Q: What does ωB97X-D3(BJ) give for the gas-phase protolysis Ta((CH3)3CN)(N(CH3)2)3 + N2H4 → Ta((CH3)3CN)(N(CH3)2)2(NH2NH) + HN(CH3)2?
A: The Ta–N bond distance (reacting bond, first reactant) is 2.00 angstrom, the Mayer bond order in reactant 1 of the Ta–N bond involved in the reaction is 1.06, the Ta partial charge in the first reactant (Hirshfeld scheme) is 0.67 e, the separation between the H and N atoms of the second reactant's reacting bond is 1.02 angstrom and the Mayer bond index for the H-N bond that reacts in the second reactant is 0.99.